First-principles data

r2SCAN+rVV10 on rescaled r2SCAN geometries gives Nb4N3 (I4/mmm) an E_f of -1.21 eV per atom.